DFT results

Compound, Case, Functional, Al 3p share of the extra electron's orbital in the fragmented anion [%], Al 3s share of the extra electron's orbital in the fragmented anion [%], C 2p share of the extra electron's orbital in the fragmented anion [%], H 1s share of the extra electron's orbital in the fragmented anion [%], C 2s share of the extra electron's orbital in the fragmented anion [%], Share of the extra electron's orbital in the fragmented anion that lies outside the free atoms' occupied shells [%]
gaseous AlMe2(AsH3), name: (arsine)dimethylaluminium, ωB97M-V//ωB97X-D3(BJ), 34, 33, 10, 6, 4, 10